First-principles data

## tetragonal Al3NiPt2 (P-4m2, #115)
EAM (force field) results
V/N: 16.2 A^3/atom

## orthorhombic PtCoMnV (Pmmm, #47)
BLYP results
remark: doubtful
V/N: 13.7 A^3/atom

## Ag9InSn2 (P-6m2), +1.5% biaxial strain in the (0001) plane
DFT-r2SCAN results
V/N: 19.6 A^3/atom

## Cd3ZnS2Se2 (P3m1)
Stillinger-Weber (force field) results
V/N: 24.9 A^3/atom

## TaWIrCo5 (Amm2)
DFT-PBEsol results
V/N: 11.9 A^3/atom

## monoclinic Sn2Ta2S6TeSe (Cm, #8)
DFT-PBEsol results
V/N: 24.3 A^3/atom

## tetragonal In5RhSc (P4/mmm, #123)
DFT-HSE06 results
V/N: 21.7 A^3/atom

## rhombohedral CuYO3 (R-3c, #167)
WC results
V/N: 10.6 A^3/atom

## monoclinic AlIrCa2O6 (C2/m, #12)
DFT-r2SCAN results
V/N: 10.9 A^3/atom

## orthorhombic BiNS2Cl6 (Immm, #71)
r2SCAN+D3(BJ) results
V/N: 26.1 A^3/atom

## monoclinic PtHfSr2O6 (C2/m, #12), pressurized to 20 GPa
DFT-HSE06 results
V/N: 11.8 A^3/atom

## monoclinic SnLi2Te3 (Cm, #8), Imm2 ordered phase
SevenNet-0 (machine-learned potential) results
V/N: 32.6 A^3/atom

## cubic TaNaF6 (Fm-3m, #225), ε_biax = +2% in the (111) plane
DFT-PBEsol results
V/N: 19.0 A^3/atom

## trigonal Ti3Sc2N4 (P-3m1, #164)
DFT-PBEsol results
V/N: 11.0 A^3/atom

## RhNi3Cu3Al (R3m)
DFT-PBEsol results
V/N: 11.5 A^3/atom

## tetragonal PbZrSn2O6 (P4mm, #99), pressurized to 7.5 GPa
DFT-HSE06 results
V/N: 13.4 A^3/atom